At the RPBE level, the (20-1) face of eta2-CuAl shows a work function φ of 4.11 eV.
At the DFT (r2SCAN) level, Er3RhB4 (space group P-6m2) shows a density of 9.88 g/cc, a formation energy with respect to competing phases of 134 meV per atom and a DOS at the Fermi level of 0.37 per eV per atom.